First-principles data

## polar orthorhombic (Pca21) Hf0.5Zr0.5O2 with Ga on 6.25% of the cation sites and compensating vacancies on 1.56% of the O sites, (001) film at 0% biaxial strain, one quasi-random Hf15Zr15Ga2O63 cell, single domain, axis 1 the long one and 3 along the polarization as counted from fluorite
DFT-LDA results
remark: not checked against measurements
elastic stiffness C44: 73 GPa
elastic stiffness C55: 72 GPa
elastic stiffness C66: 111 GPa

## gaseous NbO2Cl, name: chlorodioxoniobium
ωB97M-V without VV10//ωB97X-D3(BJ) results
remark: not checked against measurements
mean static electronic polarizability ⟨α⟩: 8.12 Å³

## hydroxylated α-Al2O3(0001), with 15.3 bridging OH per nm², C atom (in C8H8O2Ru; bonded to O and Ru; one of 2 alike) of the adsorbed product of the step Ru(chd)(CO)3 → Ru(chd)(CO)2* + CO (chd = 1,3-cyclohexadiene), coverage 0.73 per nm²
HSE06 ΔSCF on r²SCAN+rVV10 geometries results
remark: its lab check passed, but had no case like this; the product may have lower forms
EB(C 1s) (adsorbate-free surface E_vac = 0, calibrated to one experimental line): 291.59 eV

## amorphous WO3 surface bearing 4.1 OH groups per square nanometer, a model of the native oxide on W metal, reaction SiMe2(NMe2)2 → SiMe2(NMe2)* + NMe2* (SiMe2(NMe2)2 = bis(dimethylamino)dimethylsilane), 1.46 nm² supercell
r²SCAN+rVV10 results
remark: one patch of a glass that a learned potential made
dTS(Si–O) of the bond formed in the reaction: 1.80 Å
dTS(N–W) of the bond formed in the reaction: 2.15 Å
Si–N separation at the saddle point for the bond that breaks: 2.13 Å
lower bound on the imaginary frequency of the transition state: 117 cm⁻¹